Simulation summary

With r2SCAN, we obtain for orthorhombic TmOsB$_{4}$ (Pbam) an average QTAIM atomic volume of Tm of 12.3 Å3, an average QTAIM atomic volume of Os of 15.1 Å3 and an average QTAIM atomic volume of B of 8.1 Å3.
With r2SCAN, we obtain for orthorhombic YNiCu$_{2}$ (Cmcm) an average QTAIM atomic volume of Y of 14.7 Å3, an average QTAIM atomic volume of Ni of 15.0 Å3 and an average QTAIM atomic volume of Cu of 16.1 Å3.